Calculations on a Ga atom (neighbours O at 1.83, 1.85 and 1.89 Å; H at 1.60 Å; nearest metal Ga at 3.17 Å; 1.6 Å from the defect) at an O vacancy holding one H (charge 0; as H on metal; the missing O was bonded to 1 In, 2 Ga and 1 Zn; nearest metals Ga at 1.7 Å, In at 1.8 Å, Ga at 2.1 Å, Zn at 2.6 Å and Zn at 3.6 Å) in amorphous InGaZnO_x (In/Ga/Zn molar ratio 1/2/1) with LAK on r2SCAN geometries (remark: not checked against measurements; a learned potential made the glass; the isotropic part lacks core polarization; this form is never the stable one in HSE06) yield an isotropic ⁶⁹Ga hyperfine coupling of 479 MHz, a principal ⁶⁹Ga hyperfine value (smallest in size) of 454 MHz, a principal ⁶⁹Ga hyperfine value (middle in size) of 455 MHz and a principal ⁶⁹Ga hyperfine value (largest in size) of 529 MHz. Calculations on a Ga atom (neighbours O at 1.83, 1.84 and 1.90 Å; nearest metal Zn at 2.72 Å; 1.83 Å from the defect) with the most spin in its sphere at an O vacancy (charge +1; the missing O was bonded to 1 Ga and 3 Zn; nearest metals Ga at 1.8 Å, Zn at 2.3 Å, Zn at 2.3 Å, Zn at 2.4 Å and Zn at 3.5 Å) in amorphous Ga-Zn oxide (Ga:Zn = 1:5) with r²SCAN (remark: not checked against measurements; a learned potential made the glass; this method's Ga and In couplings were 30 to 70% too small in two measured radicals; the isotropic part lacks core polarization; this form is never the stable one in HSE06) yield an isotropic ⁶⁹Ga hyperfine coupling of 1680 MHz, a principal ⁶⁹Ga hyperfine value (smallest in size) of 1613 MHz, a principal ⁶⁹Ga hyperfine value (middle in size) of 1614 MHz and a principal ⁶⁹Ga hyperfine value (largest in size) of 1812 MHz. Calculations on a Ga atom (neighbours O at 1.87, 1.92, 1.92, 1.94 and 1.96 Å; nearest metal Ga at 2.84 Å; 4.3 Å from the defect) at interstitial H (charge 0; as a hydroxyl; nearest metals Ga at 2.1 Å, Ga at 2.4 Å, Ga at 2.6 Å, Ga at 2.9 Å and Ga at 3.4 Å) in Ga2O3 with an amorphous structure with r²SCAN (remark: not checked against measurements; a learned potential made the glass; this method's Ga and In couplings were 30 to 70% too small in two measured radicals; the isotropic part lacks core polarization; this form is never the stable one in HSE06) yield an isotropic ⁶⁹Ga hyperfine coupling of 42.0 MHz, a principal ⁶⁹Ga hyperfine value (smallest in size) of 41.1 MHz, a principal ⁶⁹Ga hyperfine value (middle in size) of 42.0 MHz and a principal ⁶⁹Ga hyperfine value (largest in size) of 43.0 MHz. With LAK on r2SCAN geometries, we obtain for a Ga atom (neighbours O at 1.78, 1.82 and 1.84 Å; nearest metal Ga at 2.62 Å; 5.09 Å from the defect) at an O vacancy (charge +1; the missing O was bonded to 1 Ga and 3 Zn; nearest metals Zn at 2.1 Å, Zn at 2.2 Å, Zn at 2.5 Å, Ga at 2.5 Å and Ga at 3.1 Å) in amorphous InGaZnO_x (In/Ga/Zn molar ratio 1/3/6) (remark: not checked against measurements; a learned potential made the glass; the isotropic part lacks core polarization; this form is never the stable one in HSE06) an isotropic ⁶⁹Ga hyperfine coupling of 666 MHz, a principal ⁶⁹Ga hyperfine value (smallest in size) of 596 MHz, a principal ⁶⁹Ga hyperfine value (middle in size) of 601 MHz and a principal ⁶⁹Ga hyperfine value (largest in size) of 800 MHz. With HSE06 on r2SCAN geometries, we obtain for a Ga atom (neighbours O at 1.83, 1.84 and 1.88 Å; nearest metal Zn at 2.89 Å; 1.74 Å from the defect) at an O vacancy (charge +1; the missing O was bonded to 1 In, 1 Ga and 1 Zn; nearest metals Ga at 1.7 Å, In at 1.9 Å, Zn at 2.0 Å, Ga at 3.2 Å and Zn at 3.5 Å) in amorphous InGaZnO_x (In/Ga/Zn molar ratio 2/1/1) (remark: not checked against measurements; a learned potential made the glass; this method's Ga and In couplings were 30 to 70% too small in two measured radicals; the isotropic part lacks core polarization; this form is never the stable one in HSE06) an isotropic ⁶⁹Ga hyperfine coupling of 726 MHz, a principal ⁶⁹Ga hyperfine value (smallest in size) of 684 MHz, a principal ⁶⁹Ga hyperfine value (middle in size) of 685 MHz and a principal ⁶⁹Ga hyperfine value (largest in size) of 808 MHz. Calculations on a Ga atom (neighbours O at 1.83, 1.83, 1.85 and 1.91 Å; nearest metal Ga at 2.96 Å; 3.72 Å from the defect) at an O vacancy (charge +1; the missing O was bonded to 2 Ga and 1 Zn; nearest metals Ga at 1.6 Å, Ga at 1.7 Å, Zn at 2.2 Å, Ga at 2.9 Å and Ga at 3.2 Å) in Ga-Zn-O in the amorphous phase (Ga:Zn at. ratio 5:1) with LAK on r2SCAN geometries (remark: not checked against measurements; a learned potential made the glass; the isotropic part lacks core polarization; this form is never the stable one in HSE06) yield an isotropic ⁶⁹Ga hyperfine coupling of 117 MHz, a principal ⁶⁹Ga hyperfine value (smallest in size) of 113 MHz, a principal ⁶⁹Ga hyperfine value (middle in size) of 113 MHz and a principal ⁶⁹Ga hyperfine value (largest in size) of 124 MHz. With HSE06 on r2SCAN geometries, we obtain for a Ga atom (neighbours O at 1.85, 1.86, 1.88 and 1.91 Å; nearest metal Ga at 3.00 Å; 4.52 Å from the defect) at an O vacancy (charge +1; the missing O was bonded to 2 Ga and 1 Zn; nearest metals Ga at 1.6 Å, Ga at 1.8 Å, Zn at 2.0 Å, Zn at 3.1 Å and Ga at 3.7 Å) in InGaZnO4 (amorphous, low density, 5.24 g/cm³) (remark: not checked against measurements; a learned potential made the glass; this method's Ga and In couplings were 30 to 70% too small in two measured radicals; the isotropic part lacks core polarization; this form is never the stable one in HSE06) an isotropic ⁶⁹Ga hyperfine coupling of 48.9 MHz, a principal ⁶⁹Ga hyperfine value (smallest in size) of 44.9 MHz, a principal ⁶⁹Ga hyperfine value (middle in size) of 45.3 MHz and a principal ⁶⁹Ga hyperfine value (largest in size) of 56.4 MHz. With r²SCAN, we obtain for a Ga atom (neighbours O at 1.81, 1.84 and 1.99 Å; nearest metal Zn at 2.68 Å; 1.67 Å from the defect) with the most spin in its sphere at an O vacancy holding one H (charge 0; as H on metal; the missing O was bonded to 3 Ga; nearest metals Ga at 1.7 Å, Ga at 1.9 Å, Ga at 2.1 Å, Zn at 2.6 Å and Zn at 3.4 Å) in amorphous Ga-Zn oxide (Ga:Zn = 1:2) (remark: not checked against measurements; a learned potential made the glass; it may ionize in a larger cell; this method's Ga and In couplings were 30 to 70% too small in two measured radicals; the isotropic part lacks core polarization; this form is never the stable one in HSE06) an isotropic ⁶⁹Ga hyperfine coupling of 2124 MHz, a principal ⁶⁹Ga hyperfine value (smallest in size) of 2054 MHz, a principal ⁶⁹Ga hyperfine value (middle in size) of 2058 MHz and a principal ⁶⁹Ga hyperfine value (largest in size) of 2258 MHz. Calculations on a Ga atom (neighbours O at 1.83 and 1.83 Å; H at 1.76 Å; nearest metal Zn at 2.81 Å; 1.76 Å from the defect) with the most spin in its sphere at an O vacancy holding one H (charge 0; as H on metal; the missing O was bonded to 2 In and 1 Ga; nearest metals Ga at 1.9 Å, In at 2.0 Å, In at 2.3 Å, Ga at 3.3 Å and Zn at 3.4 Å) in amorphous InGaZnO_x (In/Ga/Zn molar ratio 3/2/1) with LAK on r2SCAN geometries (remark: not checked against measurements; a learned potential made the glass; it may ionize in a larger cell; the isotropic part lacks core polarization; this form is never the stable one in HSE06) yield an isotropic ⁶⁹Ga hyperfine coupling of 3236 MHz, a principal ⁶⁹Ga hyperfine value (smallest in size) of 3155 MHz, a principal ⁶⁹Ga hyperfine value (middle in size) of 3160 MHz and a principal ⁶⁹Ga hyperfine value (largest in size) of 3393 MHz. Calculations on a Ga atom (neighbours O at 1.80, 1.86 and 1.89 Å; nearest metal Ga at 2.92 Å; 1.84 Å from the defect) with the most spin in its sphere at an O vacancy (charge +1; the missing O was bonded to 1 In and 3 Ga; nearest metals Ga at 1.8 Å, Ga at 1.8 Å, Ga at 2.3 Å, In at 2.8 Å and Ga at 3.1 Å) in In-Ga-O in the amorphous phase (In:Ga at. ratio 1:2) with LAK on r2SCAN geometries (remark: not checked against measurements; a learned potential made the glass; the isotropic part lacks core polarization; this form is never the stable one in HSE06) yield an isotropic ⁶⁹Ga hyperfine coupling of 2187 MHz, a principal ⁶⁹Ga hyperfine value (smallest in size) of 2110 MHz, a principal ⁶⁹Ga hyperfine value (middle in size) of 2112 MHz and a principal ⁶⁹Ga hyperfine value (largest in size) of 2340 MHz. Calculations on a Ga atom (neighbours O at 1.79, 1.81 and 1.83 Å; nearest metal Ga at 2.92 Å; 1.91 Å from the defect) at an O vacancy (charge +1; the missing O was bonded to 2 Ga and 1 Zn; nearest metals Ga at 1.8 Å, Ga at 1.9 Å, Zn at 2.2 Å, Zn at 3.6 Å and Zn at 3.7 Å) in amorphous InGaZnO_x (In/Ga/Zn molar ratio 1/4/1) with r²SCAN (remark: not checked against measurements; a learned potential made the glass; this method's Ga and In couplings were 30 to 70% too small in two measured radicals; the isotropic part lacks core polarization; this form is never the stable one in HSE06) yield an isotropic ⁶⁹Ga hyperfine coupling of 546 MHz, a principal ⁶⁹Ga hyperfine value (smallest in size) of 506 MHz, a principal ⁶⁹Ga hyperfine value (middle in size) of 511 MHz and a principal ⁶⁹Ga hyperfine value (largest in size) of 623 MHz. With LAK on r2SCAN geometries, we obtain for a Ga atom (neighbours O at 1.81, 1.85, 1.87 and 1.89 Å; nearest metal Ga at 3.10 Å; 4.29 Å from the defect) at an O vacancy (charge +1; the missing O was bonded to 4 Ga; nearest metals Ga at 1.9 Å, Ga at 2.1 Å, Ga at 2.4 Å, Ga at 2.4 Å and Ga at 3.2 Å) in In-Ga-O in the amorphous phase (In:Ga at. ratio 1:5) (remark: not checked against measurements; a learned potential made the glass; the isotropic part lacks core polarization; this form is never the stable one in HSE06) an isotropic ⁶⁹Ga hyperfine coupling of 92.0 MHz, a principal ⁶⁹Ga hyperfine value (smallest in size) of 88.0 MHz, a principal ⁶⁹Ga hyperfine value (middle in size) of 89.0 MHz and a principal ⁶⁹Ga hyperfine value (largest in size) of 98.0 MHz. Calculations on a Ga atom (neighbours O at 1.87, 1.87 and 1.87 Å; nearest metal Ga at 2.75 Å; 4.92 Å from the defect) with the most spin in its sphere at an O vacancy (charge +1; the missing O was bonded to 3 Ga; nearest metals Ga at 1.5 Å, Ga at 2.2 Å, Ga at 2.6 Å, Zn at 3.3 Å and Ga at 3.3 Å) in Ga-Zn-O in the amorphous phase (Ga:Zn at. ratio 2:1) with HSE06 on r2SCAN geometries (remark: not checked against measurements; a learned potential made the glass; this method's Ga and In couplings were 30 to 70% too small in two measured radicals; the isotropic part lacks core polarization; this form is never the stable one in HSE06) yield an isotropic ⁶⁹Ga hyperfine coupling of 1570 MHz, a principal ⁶⁹Ga hyperfine value (smallest in size) of 1505 MHz, a principal ⁶⁹Ga hyperfine value (middle in size) of 1505 MHz and a principal ⁶⁹Ga hyperfine value (largest in size) of 1700 MHz. Calculations on a Ga atom (neighbours O at 1.83, 1.84 and 1.84 Å; nearest metal Ga at 2.92 Å; 1.72 Å from the defect) with the most spin in its sphere at an O vacancy (charge +1; the missing O was bonded to 1 In and 2 Ga; nearest metals Ga at 1.7 Å, Ga at 2.2 Å, In at 2.2 Å, In at 3.2 Å and Ga at 3.2 Å) in In-Ga-O in the amorphous phase (In:Ga at. ratio 3:1) with HSE06 on r2SCAN geometries (remark: not checked against measurements; a learned potential made the glass; this method's Ga and In couplings were 30 to 70% too small in two measured radicals; the isotropic part lacks core polarization; this form is never the stable one in HSE06) yield an isotropic ⁶⁹Ga hyperfine coupling of 1652 MHz, a principal ⁶⁹Ga hyperfine value (smallest in size) of 1579 MHz, a principal ⁶⁹Ga hyperfine value (middle in size) of 1581 MHz and a principal ⁶⁹Ga hyperfine value (largest in size) of 1795 MHz. With LAK on r2SCAN geometries, we obtain for a Ga atom (neighbours O at 1.84, 1.85 and 1.87 Å; nearest metal Ga at 2.59 Å; 1.94 Å from the defect) with the most spin in its sphere at an O vacancy holding one H (charge 0; as H on metal; the missing O was bonded to 2 Ga and 1 Zn; nearest metals Ga at 1.6 Å, Ga at 1.9 Å, Zn at 2.2 Å, Ga at 3.2 Å and Ga at 3.3 Å) in amorphous InGaZnO_x (In/Ga/Zn molar ratio 1/3/2) (remark: not checked against measurements; a learned potential made the glass; the isotropic part lacks core polarization; this form is never the stable one in HSE06) an isotropic ⁶⁹Ga hyperfine coupling of 2286 MHz, a principal ⁶⁹Ga hyperfine value (smallest in size) of 2205 MHz, a principal ⁶⁹Ga hyperfine value (middle in size) of 2207 MHz and a principal ⁶⁹Ga hyperfine value (largest in size) of 2446 MHz. Calculations on a Ga atom (neighbours O at 1.86, 1.87 and 1.87 Å; nearest metal Ga at 2.80 Å; 1.91 Å from the defect) with the most spin in its sphere at an O vacancy (charge +1; the missing O was bonded to 1 In and 2 Ga; nearest metals Ga at 1.9 Å, Ga at 2.0 Å, In at 2.5 Å, In at 2.9 Å and Ga at 3.2 Å) in In-Ga-O in the amorphous phase (In:Ga at. ratio 1:1) with r²SCAN (remark: not checked against measurements; a learned potential made the glass; it may ionize in a larger cell; this method's Ga and In couplings were 30 to 70% too small in two measured radicals; the isotropic part lacks core polarization; this form is never the stable one in HSE06) yield an isotropic ⁶⁹Ga hyperfine coupling of 1320 MHz, a principal ⁶⁹Ga hyperfine value (smallest in size) of 1260 MHz, a principal ⁶⁹Ga hyperfine value (middle in size) of 1268 MHz and a principal ⁶⁹Ga hyperfine value (largest in size) of 1431 MHz. Calculations on a Ga atom (neighbours O at 1.79, 1.86, 1.89 and 1.90 Å; nearest metal Ga at 2.96 Å; 5.03 Å from the defect) at an O vacancy (charge +1; the missing O was bonded to 1 Ga and 2 Zn; nearest metals Zn at 1.6 Å, Zn at 2.0 Å, Ga at 2.8 Å, Ga at 3.2 Å and Ga at 3.4 Å) in amorphous Ga-Zn oxide (Ga:Zn = 1:1) with HSE06 on r2SCAN geometries (remark: not checked against measurements; a learned potential made the glass; this method's Ga and In couplings were 30 to 70% too small in two measured radicals; the isotropic part lacks core polarization; this form is never the stable one in HSE06) yield an isotropic ⁶⁹Ga hyperfine coupling of 42.2 MHz, a principal ⁶⁹Ga hyperfine value (smallest in size) of 40.7 MHz, a principal ⁶⁹Ga hyperfine value (middle in size) of 40.7 MHz and a principal ⁶⁹Ga hyperfine value (largest in size) of 45.3 MHz.